Calculated properties

reaction Rh(C2H4)(Cp)* → Rh(C2H4)* + (Cp)* on Rh(100) | harmonic transition-state theory on RPBE//rev-vdW-DF2 (remark: a bond is so stretched that an adsorbate may be little more than its pieces; a pose with a barely broken bond is lower; the barrier may be far too high, as the path may not begin at the reactant's lowest pose) | log10 of the forward rate constant in s⁻¹ at 200 °C 8.0 | log10 of the forward rate constant in s⁻¹ at 300 °C 9.0 | log10 of the forward rate constant in s⁻¹ at 400 °C 9.7
Si in #227, ordered Se-for-Si substitution (1 per 16 Si sites), charge-neutral Si15Se cell with R3m symmetry, under [111] uniaxial tensile stress, remaining stresses zero | DFT-r2SCAN (remark: the cell distorts with no load, and only one orientation of that was followed; a metastable form, as the cell has a lower one with no load) | lateral strain normal to both the tensile axis and [1-10] at 15% elongation -2.0 % | lateral strain normal to both the tensile axis and [1-10] at 16.3% elongation -2.0 % | lateral strain normal to both the tensile axis and [1-10] at 17.5% elongation -2.0 % | lateral strain normal to both the tensile axis and [1-10] at 18.1% elongation -2.0 % | lateral strain normal to both the tensile axis and [1-10] at 18.8% elongation -1.9 % | lateral strain normal to both the tensile axis and [1-10] at 20% elongation -1.8 %
structurally amorphous Co65W35, quenched from the melt, spins initialised parallel, no thermal vibrations, 1/ρ = 1/ρ↑ + 1/ρ↓ | PBEsol + Kubo-Greenwood (remark: this method missed its lab check on glasses; spin mixing could raise it; not fully relaxed; a learned potential made the glass) | resistivity at 0 K 123 micro-ohm cm
AlN, pair made of Al-site Ca and N-site S, charge +1, spin 1/2, about Cs symmetry, nucleus: Al with 4 N at 1.85 to 1.97 Å, 1.97 Å from the atom with the most spin | DD-PBE0 on HSE06 geometries | aluminum-27 nuclear quadrupole coupling eQV_zz/h 11.0 MHz | atomic spin population (Voronoi partitioning) -0.002 electrons
Ni3Si in #221, Be diffusing by the vacancy mechanism, occupying the Ni lattice site, associated with a missing Ni atom | DFT-r2SCAN (remark: not checked against measurements) | impurity–vacancy binding energy (positive if attractive) 0.03 eV
ordered In0.5Ga0.5As, primary knock-on gallium atom, ZB with CuAu ordering, 4 As nearest neighbours, 144-atom cell, 0 K, PKA direction ~3° off [100], 51° off the nearest-neighbour bond, straight-line miss distance 1.9 Å at the As atom 4.5 Å ahead, single run at 17.2 eV | RPBE on r2SCAN geometries (remark: not checked against measurements) | trajectory's peak potential energy above that of the defect-free crystal 13.01 eV
reaction MoH2Cp2* → MoH2(Cp)* + (Cp)* on Mo/Si-terminated tetragonal MoSi2(110) | harmonic transition-state theory on rev-vdW-DF2 (remark: this method missed its lab check on barriers) | log10 of the forward rate constant in s⁻¹ at 200 °C 9.3 | log10 of the forward rate constant in s⁻¹ at 300 °C 10.0 | log10 of the forward rate constant in s⁻¹ at 400 °C 10.4 | 300 °C reverse rate constant per site at unit coverages, log10(k/s⁻¹) 9.0 | log10 of the reactive sticking probability at 300 °C 0.0
gaseous Rh(cod), name: (1,5-cyclooctadiene)rhodium | G0W0@ωB97X-D3(BJ)//ωB97X-D3(BJ) (remark: not checked against measurements) | IE of occupied level 25, numbered from the top with degenerate levels merged 25.5 eV